According to r2SCAN, an O atom (bonded to 2 Ga and 1 Zn; to 2 Ga and 2 Zn without the defect; 2.82 Å from the defect) at interstitial H (charge +1; as a hydroxyl; nearest metals Ga at 2.4 Å, Ga at 2.5 Å, Zn at 2.9 Å, Zn at 3.1 Å and Ga at 3.2 Å) in InGaZnO4 (amorphous, low density, 5.24 g/cm³) (remark: such values missed their lab check; a learned potential made the glass; the sign means little, as η is near 1) has a NQCC C_Q for ¹⁷O of 3.94 MHz and a η (EFG) of 0.93.